Calculated properties

r²SCAN+rVV10 gives the band of the O-H stretch of OH bonded to Ga (one mode per cell) at the reacting site after the step O-AlCl2* + H2O → O-AlCl(OH)* + HCl (earlier: AlCl3 monomer binds at O-H and loses Cl as HCl) on a-InGaZnO₄ surface at a coverage of 6.9 OH/nm² (slab model with a cell area of 1.2 nm²) (remark: not checked against measurements; one small patch, and a learned potential made the glass; noisy force constants; the product may have lower forms) a surface-normal component of the infrared intensity per cell of 9.4 km/mol.